Simulation summary

- NiAs-type beryllium telluride: HSE06 with spin-orbit coupling SOC-induced band gap narrowing (HSE06) 0.00 eV
- Li6Ag4Cd2In7AsS20 in I-4: r2SCAN+rVV10 net magnetic moment μ 0.00 μB/atom
- LiC5 in Cmmm, (001) surface: DFT (r2SCAN) surface energy 0.44 J/m^2
- AuInO₂ in R3̄m: r2SCANh net magnetic moment μ 0.00 μB/atom
- Mg₃In₂AlP₃Se₃ in Pmn2₁: hybrid DFT (HSE06) calculated min. direct gap 2.62 eV
- CaCu3Al2 in Cmmm: DFT (r2SCAN) cell volume per atom 16.1 Å³/atom
- Sc₆Nb₃C₈ in P3̄1m: DFT (r2SCAN) incompressibility 184 GPa
- NaZnAs in P4/nmm: G₀W₀@r2SCAN (with r2SCAN's spin-orbit coupling added) calculated direct QP gap (G₀W₀+SOC) 1.39 eV, calculated energy difference between the lowest direct and fundamental quasiparticle gaps (G₀W₀ including spin–orbit coupling) 0.00 eV